Calculated properties

Crystal  Symmetry  Case  Theory  Remark  Defect formation enthalpy ΔHf [eV]
ordered In0.5Al0.5P0.5As0.5  R3m  neutral aluminum on the arsenic site (Al_As) (next to 3 Al and 1 In), supercell size: 32 atoms, reference: pure elements  PET-OMat-S (machine-learned potential)  -  2.9
TiV2Si6  C222  neutral vacant silicon site (Va_Si) (next to 5 Si, 3 Ti and 2 V), supercell size: 36 atoms, reference: pure elements  DFT (r2SCAN)  -  2.6
Y4GeBi2Te  P2/m  neutral vacant bismuth site (Va_Bi) (site 1 of 2), supercell size: 32 atoms, reference: pure elements  DFT (LDA)  doubtful: it includes the strain energy of another functional's geometry  3.3
TiGeO4  I41md  neutral vacant germanium site (Va_Ge), supercell size: 48 atoms, reference: pure elements  DFT (PBEsol)  -  10.3